| crystal | space group | system | method | remark | result |
|---|---|---|---|---|---|
| Co2La3N3Si2 | I4/mmm, tetragonal | (1 0 0) face, film 5.7 angstroms in thickness | HSE | doubtful: it includes the strain energy of another functional's geometry | specific surface energy 1.87 J/m2 |
| Rh2ZnB | Cmcm | (110) surface, 13.9 Å film | r²SCAN | - | average nearest-neighbor distance 2.208 angstrom; slab thickness between the outermost nuclei 12.98 angstrom; minimum distance between any two atoms 2.008 angstrom |
| bixbyite yttrium(III) oxide | - | Nb at the Y position (site 1 of 2), 1/16 substitution | r²SCAN | - | total magnetization of the cell 2 Bohr magnetons |
| YSI | - | Br substituting for S in a sheet, 1 in 12 | r²SCAN+D3(BJ)-ATM+SOC | doubtful: it includes the strain energy of another functional's geometry | energy of substitution 1.63 eV |